Task: estimate the Boltzmann equation in the hybrid HSE06 result for O7 Si2 V2 (No. 2) (remark: without scattering by spins).
Answer: ratio of the largest to the smallest principal lattice thermal conductivity at 300 K calculated with the HSE06 hybrid functional 1.05, κ<sub>L</sub> along the lowest-κ<sub>L</sub> direction (HSE06, 300 K) 6.20 W m⁻¹ K⁻¹ and orientationally averaged κ<sub>ph</sub> at T = 300 K from the BTE with HSE06 force constants 6.37 W m⁻¹ K⁻¹

Task: estimate the Boltzmann equation in the hybrid HSE06 result for Ba1 Mn1 O6 Te1 (No. 149) (remark: without scattering by spins).
Answer: ratio of the largest to the smallest principal lattice thermal conductivity at 300 K calculated with the HSE06 hybrid functional 2.28, κ<sub>L</sub> along the lowest-κ<sub>L</sub> direction (HSE06, 300 K) 4.40 W m⁻¹ K⁻¹ and orientationally averaged κ<sub>ph</sub> at T = 300 K from the BTE with HSE06 force constants 8.16 W m⁻¹ K⁻¹

Task: estimate the Boltzmann equation in the hybrid HSE06 result for SrFeN2 (P-1) (remark: without scattering by spins).
Answer: ratio of the largest to the smallest principal lattice thermal conductivity at 300 K calculated with the HSE06 hybrid functional 1.46, κ<sub>L</sub> along the lowest-κ<sub>L</sub> direction (HSE06, 300 K) 2.19 W m⁻¹ K⁻¹ and orientationally averaged κ<sub>ph</sub> at T = 300 K from the BTE with HSE06 force constants 2.71 W m⁻¹ K⁻¹

Task: estimate the Boltzmann equation in the hybrid HSE06 result for Ba2 Cu3 O5 (No. 65) (remark: without scattering by spins).
Answer: ratio of the largest to the smallest principal lattice thermal conductivity at 300 K calculated with the HSE06 hybrid functional 2.14, κ<sub>L</sub> along the lowest-κ<sub>L</sub> direction (HSE06, 300 K) 3.15 W m⁻¹ K⁻¹ and orientationally averaged κ<sub>ph</sub> at T = 300 K from the BTE with HSE06 force constants 4.99 W m⁻¹ K⁻¹

Q: What does Boltzmann equation in the hybrid HSE06 give for F3 O3 V2 (No. 1) (remark: without scattering by spins)?
A: The ratio of the largest to the smallest principal lattice thermal conductivity at 300 K calculated with the HSE06 hybrid functional is 1.52, the κ<sub>L</sub> along the lowest-κ<sub>L</sub> direction (HSE06, 300 K) is 3.67 W m⁻¹ K⁻¹ and the orientationally averaged κ<sub>ph</sub> at T = 300 K from the BTE with HSE06 force constants is 4.72 W m⁻¹ K⁻¹.

Q: What does Boltzmann equation in the hybrid HSE06 give for Sr2GdRuO6 (P21/c) (remark: without scattering by spins)?
A: The ratio of the largest to the smallest principal lattice thermal conductivity at 300 K calculated with the HSE06 hybrid functional is 1.19, the κ<sub>L</sub> along the lowest-κ<sub>L</sub> direction (HSE06, 300 K) is 2.49 W m⁻¹ K⁻¹ and the orientationally averaged κ<sub>ph</sub> at T = 300 K from the BTE with HSE06 force constants is 2.72 W m⁻¹ K⁻¹.

Q: What does Boltzmann equation in the hybrid HSE06 give for Cu1 F6 Sr2 (No. 64) (remark: without scattering by spins)?
A: The ratio of the largest to the smallest principal lattice thermal conductivity at 300 K calculated with the HSE06 hybrid functional is 1.1, the κ<sub>L</sub> along the lowest-κ<sub>L</sub> direction (HSE06, 300 K) is 2.43 W m⁻¹ K⁻¹ and the orientationally averaged κ<sub>ph</sub> at T = 300 K from the BTE with HSE06 force constants is 2.54 W m⁻¹ K⁻¹.

Task: estimate the Boltzmann equation in the hybrid HSE06 result for orthorhombic chromium orthovanadate (remark: without scattering by spins).
Answer: ratio of the largest to the smallest principal lattice thermal conductivity at 300 K calculated with the HSE06 hybrid functional 1.12, κ<sub>L</sub> along the lowest-κ<sub>L</sub> direction (HSE06, 300 K) 26.75 W m⁻¹ K⁻¹ and orientationally averaged κ<sub>ph</sub> at T = 300 K from the BTE with HSE06 force constants 28.36 W m⁻¹ K⁻¹

Q: What does Boltzmann equation in the hybrid HSE06 give for O4 V1 Zr1 (No. 13) (remark: without scattering by spins)?
A: The ratio of the largest to the smallest principal lattice thermal conductivity at 300 K calculated with the HSE06 hybrid functional is 1.78, the κ<sub>L</sub> along the lowest-κ<sub>L</sub> direction (HSE06, 300 K) is 5.75 W m⁻¹ K⁻¹ and the orientationally averaged κ<sub>ph</sub> at T = 300 K from the BTE with HSE06 force constants is 8.29 W m⁻¹ K⁻¹.

Task: estimate the Boltzmann equation in the hybrid HSE06 result for vanadium monoxide (No. 59) (remark: without scattering by spins).
Answer: ratio of the largest to the smallest principal lattice thermal conductivity at 300 K calculated with the HSE06 hybrid functional 1.37, κ<sub>L</sub> along the lowest-κ<sub>L</sub> direction (HSE06, 300 K) 49.38 W m⁻¹ K⁻¹ and orientationally averaged κ<sub>ph</sub> at T = 300 K from the BTE with HSE06 force constants 58.33 W m⁻¹ K⁻¹

Task: estimate the Boltzmann equation in the hybrid HSE06 result for O5 V1 Y2 (No. 15) (remark: without scattering by spins).
Answer: ratio of the largest to the smallest principal lattice thermal conductivity at 300 K calculated with the HSE06 hybrid functional 1.25, κ<sub>L</sub> along the lowest-κ<sub>L</sub> direction (HSE06, 300 K) 2.44 W m⁻¹ K⁻¹ and orientationally averaged κ<sub>ph</sub> at T = 300 K from the BTE with HSE06 force constants 2.72 W m⁻¹ K⁻¹

Q: What does Boltzmann equation in the hybrid HSE06 give for VOF2 (Cc) (remark: without scattering by spins)?
A: The ratio of the largest to the smallest principal lattice thermal conductivity at 300 K calculated with the HSE06 hybrid functional is 1.14, the κ<sub>L</sub> along the lowest-κ<sub>L</sub> direction (HSE06, 300 K) is 6.44 W m⁻¹ K⁻¹ and the orientationally averaged κ<sub>ph</sub> at T = 300 K from the BTE with HSE06 force constants is 7.05 W m⁻¹ K⁻¹.

Q: What does Boltzmann equation in the hybrid HSE06 give for Ca1 O10 V4 (No. 25) (remark: without scattering by spins)?
A: The ratio of the largest to the smallest principal lattice thermal conductivity at 300 K calculated with the HSE06 hybrid functional is 4.08, the κ<sub>L</sub> along the lowest-κ<sub>L</sub> direction (HSE06, 300 K) is 1.53 W m⁻¹ K⁻¹ and the orientationally averaged κ<sub>ph</sub> at T = 300 K from the BTE with HSE06 force constants is 3.89 W m⁻¹ K⁻¹.

Q: What does Boltzmann equation in the hybrid HSE06 give for monoclinic sodium nickelate (remark: without scattering by spins)?
A: The ratio of the largest to the smallest principal lattice thermal conductivity at 300 K calculated with the HSE06 hybrid functional is 4.41, the κ<sub>L</sub> along the lowest-κ<sub>L</sub> direction (HSE06, 300 K) is 7.56 W m⁻¹ K⁻¹ and the orientationally averaged κ<sub>ph</sub> at T = 300 K from the BTE with HSE06 force constants is 17.53 W m⁻¹ K⁻¹.

Q: What does Boltzmann equation in the hybrid HSE06 give for 8H-barium manganite (No. 194) (remark: without scattering by spins)?
A: The ratio of the largest to the smallest principal lattice thermal conductivity at 300 K calculated with the HSE06 hybrid functional is 1.31, the κ<sub>L</sub> along the lowest-κ<sub>L</sub> direction (HSE06, 300 K) is 3.36 W m⁻¹ K⁻¹ and the orientationally averaged κ<sub>ph</sub> at T = 300 K from the BTE with HSE06 force constants is 3.70 W m⁻¹ K⁻¹.